When InAs (F-43m) at a substitutional Cd doping level of 2.8×10²⁰ cm⁻³ (In-site dopant fraction x = 1.56%) (neutral dopants in a periodic supercell, lattice constants fixed at the undoped r2SCAN+rVV10 values, without SOC) is calculated with LAK on r²SCAN geometries (remark: the same calculation in HSE06 missed its lab check), the rise of the absorption edge is 0.220 eV, the optical effective mass of the holes is 0.498 m_e and the unscreened plasma energy is 0.877 eV.

We ran DFT-r2SCAN on Be-doped GaN (P63mc, 1.39% of Ga sites substituted, 6.1×10²⁰ cm⁻³) (neutral dopants in a periodic supercell, undoped r2SCAN lattice parameters, without SOC) (remark: the same calculation in HSE06 missed its lab check) and found that its rise of the absorption edge is 0.151 eV, its optical effective mass of the holes is 1.51 m_e and its unscreened plasma energy is 0.747 eV.

We ran DFT-r2SCAN on GaN:Ge (P63mc, [Ge] = 1.2×10²¹ cm⁻³, 2.78% of Ga sites) (neutral dopants in a periodic supercell, undoped r2SCAN lattice parameters, without SOC) (remark: the same calculation in HSE06 missed its lab check) and found that its rise of the absorption edge (undoped host with as many electrons in rigid bands) is 1.526 eV, its optical effective mass (undoped host with as many electrons in rigid bands) is 0.463 m_e and its unscreened plasma energy (undoped host with as many electrons in rigid bands) is 1.91 eV.

When Ga-site-doped InGaZnO4 (R3m, Zr/(Zr + Ga) = 4 at.%, N_Zr = 4.9×10²⁰ cm⁻³) (crystal with separate Ga and Zn layers, neutral dopants in a periodic supercell, undoped r2SCAN lattice parameters, without SOC) is calculated with TASK on r²SCAN geometries (remark: the same calculation in HSE06 missed its lab check), the rise of the absorption edge (undoped host with as many electrons in rigid bands) is 0.721 eV, the optical effective mass (undoped host with as many electrons in rigid bands) is 0.369 m_e and the unscreened plasma energy (undoped host with as many electrons in rigid bands) is 1.35 eV.

We ran DFT-r2SCAN on InAs (F-43m) at a substitutional C doping level of 2.8×10²⁰ cm⁻³ (As-site dopant fraction x = 1.56%) (neutral dopants in a periodic supercell, lattice constants fixed at the undoped r2SCAN+rVV10 values, without SOC) (remark: the same calculation in HSE06 missed its lab check) and found that its rise of the absorption edge is 0.200 eV, its optical effective mass of the holes is 0.477 m_e and its unscreened plasma energy is 0.896 eV.

When GaN:Be (P63mc, [Be] = 1.2×10²¹ cm⁻³, 2.78% of Ga sites) (neutral dopants in a periodic supercell, undoped r2SCAN lattice parameters, without SOC) is calculated with TASK on r²SCAN geometries (remark: the same calculation in HSE06 missed its lab check), the rise of the absorption edge (undoped host with as many holes in rigid bands) is 0.279 eV, the optical effective mass (undoped host with as many holes in rigid bands) is 1.40 m_e and the unscreened plasma energy (undoped host with as many holes in rigid bands) is 1.10 eV.

We ran HSE06 on r²SCAN geometries on InP (F-43m) at a substitutional S doping level of 6.1×10²⁰ cm⁻³ (P-site dopant fraction x = 3.12%) (neutral dopants in a periodic supercell, lattice constants fixed at the undoped r2SCAN+rVV10 values, without SOC) (remark: this method missed its lab check) and found that its rise of the absorption edge (undoped host with as many electrons in rigid bands) is 1.084 eV, its optical effective mass (undoped host with as many electrons in rigid bands) is 0.268 m_e and its unscreened plasma energy (undoped host with as many electrons in rigid bands) is 1.78 eV.

We ran TASK on r²SCAN geometries on GaAs (F-43m) at a substitutional Te doping level of 8.1×10²⁰ cm⁻³ (As-site dopant fraction x = 3.7%) (neutral dopants in a periodic supercell, undoped r2SCAN lattice parameters, without SOC) (remark: the same calculation in HSE06 missed its lab check; the sampled k-points may miss some valleys) and found that its rise of the absorption edge (undoped host with as many electrons in jellium) is 0.741 eV, its optical effective mass (undoped host with as many electrons in jellium) is 0.213 m_e and its unscreened plasma energy (undoped host with as many electrons in jellium) is 2.29 eV.

We ran TASK on r²SCAN geometries on GaAs (F-43m) with Ge on 3.7% of the As sites (8.1×10²⁰ cm⁻³) (periodic array of neutral dopants, at the undoped r2SCAN lattice, no spin-orbit coupling) (remark: the same calculation in HSE06 missed its lab check) and found that its rise of the absorption edge (undoped host with as many holes in rigid bands) is 0.465 eV, its optical effective mass (undoped host with as many holes in rigid bands) is 0.404 m_e and its unscreened plasma energy (undoped host with as many holes in rigid bands) is 1.67 eV.

We ran HSE06 on r²SCAN geometries on c-Ge (Fd-3m) containing 1.4×10²¹ Ga atoms per cm³ on lattice sites (3.12 at.%) (periodic arrangement of neutral dopant atoms, undoped bulk r2SCAN cell dimensions, without spin-orbit coupling, E_CBM evaluated at L) (remark: this method missed its lab check) and found that its rise of the absorption edge (undoped host with as many holes in jellium) is 0.869 eV, its optical effective mass (undoped host with as many holes in jellium) is 0.317 m_e and its unscreened plasma energy (undoped host with as many holes in jellium) is 2.44 eV.

We ran LAK on r²SCAN geometries on InGaZnO4 (R3m) containing 3.1×10²¹ cm⁻³ of Nb_Ga defects (25% of Ga sites) (non-SOC calculation, crystal with distinct Ga and Zn layers, ordered array of charge-neutral dopants, local symmetry Cs, undoped lattice constants from r2SCAN) (remark: the same calculation in HSE06 missed its lab check; another form is close in energy, and other methods may prefer it; dopant states pin the Fermi level, so the carrier count is an estimate) and found that its rise of the absorption edge (undoped host with as many electrons in rigid bands) is 1.677 eV, its optical effective mass (undoped host with as many electrons in rigid bands) is 0.591 m_e and its unscreened plasma energy (undoped host with as many electrons in rigid bands) is 2.27 eV.

We ran DFT-r2SCAN on GaAs (F-43m) at a substitutional C doping level of 8.1×10²⁰ cm⁻³ (As-site dopant fraction x = 3.7%) (neutral dopants in a periodic supercell, undoped r2SCAN lattice parameters, without SOC) (remark: the same calculation in HSE06 missed its lab check) and found that its rise of the absorption edge is 0.225 eV, its optical effective mass of the holes is 0.426 m_e and its unscreened plasma energy is 1.62 eV.

We ran LAK on r²SCAN geometries on Ge (Fd-3m) with Al on 1.85% of the Ge sites (8.1×10²⁰ cm⁻³) (periodic array of neutral dopants, at the undoped r2SCAN lattice, no spin-orbit coupling, conduction band edge taken at L) (remark: the same calculation in HSE06 missed its lab check) and found that its rise of the absorption edge is 0.628 eV, its optical effective mass of the holes is 0.307 m_e and its unscreened plasma energy is 1.91 eV.

When ZnO:Si (P63mc, [Si] = 1.2×10²¹ cm⁻³, 2.78% of Zn sites) (neutral dopants in a periodic supercell, undoped r2SCAN lattice parameters, without SOC) is calculated with TASK on r²SCAN geometries (remark: the same calculation in HSE06 missed its lab check), the rise of the absorption edge (undoped host with as many electrons in rigid bands) is 1.836 eV, the optical effective mass (undoped host with as many electrons in rigid bands) is 0.543 m_e and the unscreened plasma energy (undoped host with as many electrons in rigid bands) is 2.44 eV.

When Sn-doped GaAs (F-43m, 6.25% of Ga sites substituted, 1.4×10²¹ cm⁻³) (neutral dopants in a periodic supercell, undoped r2SCAN lattice parameters, without SOC) is calculated with HSE06 on r²SCAN geometries (remark: this method missed its lab check), the rise of the absorption edge (undoped host with as many electrons in rigid bands) is 0.907 eV, the optical effective mass (undoped host with as many electrons in rigid bands) is 0.235 m_e and the unscreened plasma energy (undoped host with as many electrons in rigid bands) is 2.84 eV.

When the β polymorph of Ga2O3 (C2/m) with 6.3×10²⁰ tin atoms per cm³ in place of 1.67% of its gallium atoms (neutral impurity under periodic boundary conditions, site surrounded by 6 O, site-symmetry group m (Cs), cell held at the undoped r2SCAN lattice, without spin-orbit coupling) is calculated with LAK on r²SCAN geometries (remark: the same calculation in HSE06 missed its lab check), the rise of the absorption edge (undoped host with as many electrons in rigid bands) is 0.828 eV, the optical effective mass (undoped host with as many electrons in rigid bands) is 0.393 m_e and the unscreened plasma energy (undoped host with as many electrons in rigid bands) is 1.49 eV.

We ran HSE06 on r²SCAN geometries on Zn-doped InAs (F-43m, 6.25% of In sites substituted, 1.1×10²¹ cm⁻³) (neutral dopants in a periodic supercell, lattice constants fixed at the undoped r2SCAN+rVV10 values, without SOC) (remark: this method missed its lab check) and found that its rise of the absorption edge (undoped host with as many holes in rigid bands) is 0.592 eV, its optical effective mass (undoped host with as many holes in rigid bands) is 0.477 m_e and its unscreened plasma energy (undoped host with as many holes in rigid bands) is 1.79 eV.

We ran HSE06 on r²SCAN geometries on GaAs (F-43m) at a substitutional Ge doping level of 6.9×10²⁰ cm⁻³ (Ga-site dopant fraction x = 3.12%) (neutral dopants in a periodic supercell, undoped r2SCAN lattice parameters, without SOC) (remark: this method missed its lab check) and found that its rise of the absorption edge (undoped host with as many electrons in rigid bands) is 0.795 eV, its optical effective mass (undoped host with as many electrons in rigid bands) is 0.196 m_e and its unscreened plasma energy (undoped host with as many electrons in rigid bands) is 2.20 eV.

When InP (F-43m) at a substitutional Sn doping level of 7.3×10²⁰ cm⁻³ (In-site dopant fraction x = 3.7%) (neutral dopants in a periodic supercell, lattice constants fixed at the undoped r2SCAN+rVV10 values, without SOC) is calculated with HSE06 on r²SCAN geometries (remark: this method missed its lab check; the sampled k-points may miss some valleys), the rise of the absorption edge (undoped host with as many electrons in jellium) is 1.085 eV, the optical effective mass (undoped host with as many electrons in jellium) is 0.271 m_e and the unscreened plasma energy (undoped host with as many electrons in jellium) is 1.92 eV.

When Si-doped GaAs (F-43m, 6.25% of As sites substituted, 1.4×10²¹ cm⁻³) (neutral dopants in a periodic supercell, undoped r2SCAN lattice parameters, without SOC) is calculated with DFT-r2SCAN (remark: the same calculation in HSE06 missed its lab check), the rise of the absorption edge (undoped host with as many holes in rigid bands) is 0.641 eV, the optical effective mass (undoped host with as many holes in rigid bands) is 0.435 m_e and the unscreened plasma energy (undoped host with as many holes in rigid bands) is 2.09 eV.

When In2O3 (Ia-3) at a substitutional F doping level of 1.9×10²¹/cm³ (4.17% of O positions) (neutral dopants in a periodic supercell, undoped r2SCAN lattice parameters, without SOC) is calculated with TASK on r²SCAN geometries (remark: the same calculation in HSE06 missed its lab check), the rise of the absorption edge (undoped host with as many electrons in rigid bands) is 1.623 eV, the optical effective mass (undoped host with as many electrons in rigid bands) is 0.461 m_e and the unscreened plasma energy (undoped host with as many electrons in rigid bands) is 2.39 eV.

We ran TASK on r²SCAN geometries on InP (F-43m) with Ge on 3.7% of the P sites (7.3×10²⁰ cm⁻³) (periodic array of neutral dopants, at the undoped r2SCAN+rVV10 lattice, no spin-orbit coupling) (remark: the same calculation in HSE06 missed its lab check) and found that its rise of the absorption edge (undoped host with as many holes in rigid bands) is 0.368 eV, its optical effective mass (undoped host with as many holes in rigid bands) is 0.500 m_e and its unscreened plasma energy (undoped host with as many holes in rigid bands) is 1.42 eV.

We ran LAK on r²SCAN geometries on ZnO:Ge (P63mc, [Ge] = 1.2×10²¹ cm⁻³, 2.78% of Zn sites) (neutral dopants in a periodic supercell, undoped r2SCAN lattice parameters, without SOC) (remark: the same calculation in HSE06 missed its lab check) and found that its rise of the absorption edge (undoped host with as many electrons in rigid bands) is 1.856 eV, its optical effective mass (undoped host with as many electrons in rigid bands) is 0.561 m_e and its unscreened plasma energy (undoped host with as many electrons in rigid bands) is 2.40 eV.

We ran TASK on r²SCAN geometries on crystalline germanium (Fd-3m) with 3.4×10²⁰ cm⁻³ of thallium impurities occupying 0.781% of the lattice sites (periodic arrangement of neutral dopant atoms, undoped bulk r2SCAN cell dimensions, without spin-orbit coupling, E_CBM evaluated at L) (remark: the same calculation in HSE06 missed its lab check) and found that its rise of the absorption edge (undoped host with as many holes in jellium) is 0.454 eV, its optical effective mass (undoped host with as many holes in jellium) is 0.250 m_e and its unscreened plasma energy (undoped host with as many holes in jellium) is 1.37 eV.

We ran TASK on r²SCAN geometries on InAs (F-43m) at a substitutional Ge doping level of 2.8×10²⁰ cm⁻³ (As-site dopant fraction x = 1.56%) (neutral dopants in a periodic supercell, lattice constants fixed at the undoped r2SCAN+rVV10 values, without SOC) (remark: the same calculation in HSE06 missed its lab check) and found that its rise of the absorption edge (undoped host with as many holes in rigid bands) is 0.245 eV, its optical effective mass (undoped host with as many holes in rigid bands) is 0.451 m_e and its unscreened plasma energy (undoped host with as many holes in rigid bands) is 0.922 eV.

When InGaZnO4 (R3m) with Ta on 6.25% of the Ga sites (7.7×10²⁰ cm⁻³) (crystal with Ga and Zn in separate layers, periodic array of neutral dopants, at the undoped r2SCAN lattice, no spin-orbit coupling) is calculated with TASK on r²SCAN geometries (remark: the same calculation in HSE06 missed its lab check), the rise of the absorption edge (undoped host with as many electrons in rigid bands) is 1.362 eV, the optical effective mass (undoped host with as many electrons in rigid bands) is 0.507 m_e and the unscreened plasma energy (undoped host with as many electrons in rigid bands) is 2.04 eV.

When crystalline germanium (Fd-3m) with 6.8×10²⁰ cm⁻³ of boron impurities occupying 1.56% of the lattice sites (periodic arrangement of neutral dopant atoms, undoped bulk r2SCAN cell dimensions, without spin-orbit coupling, E_CBM evaluated at L) is calculated with HSE06 on r²SCAN geometries (remark: this method missed its lab check), the rise of the absorption edge (undoped host with as many holes in rigid bands) is 0.598 eV, the optical effective mass (undoped host with as many holes in rigid bands) is 0.291 m_e and the unscreened plasma energy (undoped host with as many holes in rigid bands) is 1.80 eV.

When crystalline germanium (Fd-3m) with 2.0×10²⁰ cm⁻³ of aluminum impurities occupying 0.463% of the lattice sites (periodic arrangement of neutral dopant atoms, undoped bulk r2SCAN cell dimensions, without spin-orbit coupling, E_CBM evaluated at L) is calculated with TASK on r²SCAN geometries (remark: the same calculation in HSE06 missed its lab check), the rise of the absorption edge (undoped host with as many holes in jellium) is 0.334 eV, the optical effective mass (undoped host with as many holes in jellium) is 0.239 m_e and the unscreened plasma energy (undoped host with as many holes in jellium) is 1.08 eV.

When Ge-doped ZnO (P63mc, 1.39% of Zn sites substituted, 5.9×10²⁰ cm⁻³) (neutral dopants in a periodic supercell, undoped r2SCAN lattice parameters, without SOC) is calculated with TASK on r²SCAN geometries (remark: the same calculation in HSE06 missed its lab check), the rise of the absorption edge (undoped host with as many electrons in rigid bands) is 1.281 eV, the optical effective mass (undoped host with as many electrons in rigid bands) is 0.460 m_e and the unscreened plasma energy (undoped host with as many electrons in rigid bands) is 1.88 eV.

When ZnO (P63mc) with Zr on 2.78% of the Zn sites (1.2×10²¹ cm⁻³) (periodic array of neutral dopants, at the undoped r2SCAN lattice, no spin-orbit coupling) is calculated with TASK on r²SCAN geometries (remark: the same calculation in HSE06 missed its lab check), the rise of the absorption edge (undoped host with as many electrons in rigid bands) is 1.836 eV, the optical effective mass (undoped host with as many electrons in rigid bands) is 0.543 m_e and the unscreened plasma energy (undoped host with as many electrons in rigid bands) is 2.44 eV.

When InP (F-43m) at a substitutional C doping level of 6.1×10²⁰ cm⁻³ (P-site dopant fraction x = 3.12%) (neutral dopants in a periodic supercell, lattice constants fixed at the undoped r2SCAN+rVV10 values, without SOC) is calculated with LAK on r²SCAN geometries (remark: the same calculation in HSE06 missed its lab check), the rise of the absorption edge (undoped host with as many holes in rigid bands) is 0.315 eV, the optical effective mass (undoped host with as many holes in rigid bands) is 0.551 m_e and the unscreened plasma energy (undoped host with as many holes in rigid bands) is 1.24 eV.

We ran DFT-r2SCAN on In2O3 (Ia-3) with Zr on 3.12% of the In sites (9.5×10²⁰ cm⁻³) (periodic array of neutral dopants, site beside 6 O, at the undoped r2SCAN lattice, site symmetry 2, no spin-orbit coupling) (remark: the same calculation in HSE06 missed its lab check; another form is close in energy, and other methods may prefer it) and found that its rise of the absorption edge (undoped host with as many electrons in rigid bands) is 1.221 eV, its optical effective mass (undoped host with as many electrons in rigid bands) is 0.389 m_e and its unscreened plasma energy (undoped host with as many electrons in rigid bands) is 1.84 eV.